monoclinic Sr4Ca4Mn7FeO24 (No. 8) by r2SCAN+U => Fermi-level DOS projected onto Sr 4d orbitals (per eV per Sr atom) 0.003, Fermi-level DOS projected onto Ca 3d orbitals (per eV per Ca atom) 0.003, Fermi-level DOS projected onto Mn 3d orbitals (per eV per Mn atom) 0.021, Fermi-level DOS projected onto Fe 3d orbitals (per eV per Fe atom) 0.20, Fermi-level DOS projected onto O 2p orbitals (per eV per O atom) 0.058
monoclinic Ca2PdSn2 (No. 12) by r²SCAN => elastic modulus c44 30.9 GPa, elastic modulus c55 33.8 GPa, elastic modulus c66 25.3 GPa, elastic modulus c15 0.1 GPa, elastic modulus c25 8.1 GPa, elastic modulus c35 0.5 GPa
hexagonal Zr5Rh3 (No. 193) by r²SCAN => Im ε_inter at ħω = 0.5 eV 96, Im ε_inter at ħω = 0.75 eV 51, Im ε_inter at ħω = 1 eV 42, Im ε_inter at ħω = 1.25 eV 39, Im ε_inter at ħω = 1.5 eV 34, Im ε_inter at ħω = 2 eV 24
orthorhombic CaAlGe (No. 62) by r²SCAN => shortest Al–Ge bond length 2.59 Å, shortest Ca–Ge bond length 3.04 Å
orthorhombic NiPtGa (No. 62) by r²SCAN (remark: metallic, and in good metals electrons carry most of the heat) => bulk-to-shear modulus ratio 4.27, longitudinal sound velocity 4.43 km/s, shear sound velocity 1.87 km/s, Debye-averaged speed of sound 2.12 km/s, T_Debye 267 K, glass limit of κ_lat 0.81 W/mK
orthorhombic La3CO2 (No. 70) by r²SCAN => Im ε_inter at ħω = 3 eV 2.2, Im ε_inter at ħω = 5 eV 3.3
FeNi6Pd (P-6m2) by r²SCAN => resistivity–mean free path product along the worst axis 8.77 ×10⁻¹⁶ Ω m², spin polarization of the current 58 %
monoclinic SrAg2PdF6 (No. 14) by r2SCAN shifted to the HSE06 gap => E_onset (direct absorption, α = 1/μm) 3.22 eV, theoretical absorption onset energy minus bandgap 0.09 eV, E_onset (direct absorption, α = 10/μm) 3.33 eV, direct optical absorption coefficient α at λ = 589 nm 0.00 per μm, ideal solar cell efficiency for a 0.5 μm thick absorber with direct absorption only 2.6 %